According to HSE06, B on Ga's site next to a vacancy of As in zinc-blende GaAs (F-43m) (remark: B_Ga–v_As can rearrange into a lower defect; shallow levels aren't counted) has a q_max (most positive stable charge) of 3 e. According to HSE06, C_{N} in beta-Si3N4 (remark: shallow levels aren't counted) has a q_max (most positive stable charge) of 1 e and a lowest charge at which the defect is stable of -1 e. At the HSE06 level, a nearest-neighbor N_{S}–O_{S} pair in tungstenite (WS2) (#194) (remark: N_S–O_S(0) has its parts in two layers; shallow levels aren't counted) shows a q_max (most positive stable charge) of 0 e. At the HSE06 level, a nearest-neighbor C_{Al}–Hf_{Al} pair in α-Al2O3 (remark: shallow levels aren't counted) shows a q_max (most positive stable charge) of 2 e. At the HSE06 level, a nearest-neighbor B_{Ga}–C_{Ga} pair in GaN (remark: shallow levels aren't counted) shows a q_max (most positive stable charge) of 2 e and a lowest charge at which the defect is stable of 1 e. According to HSE06, a nearest-neighbor Cl_{O}–La_{Zr} pair in monoclinic ZrO2 (remark: shallow levels aren't counted) has a q_max (most positive stable charge) of 4 e and a lowest charge at which the defect is stable of -1 e. At the HSE06 level, Sn on Hf's site next to Sr on Hf's site in monoclinic HfO2 (P21/c) (remark: the host may rearrange around Sn_Hf–Sr_Hf(+1); a lower state of Sn_Hf–Sr_Hf(+1) may be missing; shallow levels aren't counted) shows a q_max (most positive stable charge) of 1 e. According to HSE06, Zn on Y's site in cubic Y2O3 (Ia-3) (remark: the host may rearrange around Zn_Y(+2); shallow levels aren't counted) has a q_max (most positive stable charge) of 2 e. At the HSE06 level, S on Si's site next to S on Si's site in diamond cubic Si (Fd-3m) (remark: shallow levels aren't counted) shows a q_max (most positive stable charge) of 2 e and a lowest charge at which the defect is stable of 0 e. According to HSE06, a nearest-neighbor B_{C}–H_{i} pair in 4H-SiC (#186) (remark: shallow levels aren't counted) has a q_max (most positive stable charge) of 0 e and a lowest charge at which the defect is stable of -2 e. According to HSE06, a nearest-neighbor V_{Ca}–H_{i} pair in cubic CaF2 (remark: the host may rearrange around v_Ca–H_i(+1); shallow levels aren't counted) has a q_max (most positive stable charge) of 1 e. At the HSE06 level, a nearest-neighbor Mo_{In}–H_{i} pair in bixbyite In2O3 (remark: shallow levels aren't counted) shows a q_max (most positive stable charge) of 4 e and a lowest charge at which the defect is stable of 2 e. According to HSE06, a nearest-neighbor V_{Cd}–V_{Cd} pair in CdTe (remark: v_Cd–v_Cd(0) can rearrange into a lower defect; the host may rearrange around v_Cd–v_Cd(0); v_Cd–v_Cd can rearrange into a lower defect; shallow levels aren't counted) has a q_max (most positive stable charge) of 0 e. According to HSE06, a nearest-neighbor Sc_{Hf}–Y_{Zr} pair in ordered Hf0.5Zr0.5O2 (#7) (ordered alloy) (remark: the host may rearrange around Sc_Hf–Y_Zr(+2); shallow levels aren't counted) has a q_max (most positive stable charge) of 2 e. According to HSE06, a nearest-neighbor Zr_{Si}–K_{i} pair in alpha-quartz SiO2 (remark: shallow levels aren't counted) has a q_max (most positive stable charge) of 1 e. According to HSE06, a nearest-neighbor V_{Zn}–H_{i} pair in ZnGaInO4 (#10) (ordered alloy) (remark: the host may rearrange around v_Zn–H_i(+2); a lower state of v_Zn–H_i(+2) may be missing; shallow levels aren't counted) has a q_max (most positive stable charge) of 2 e.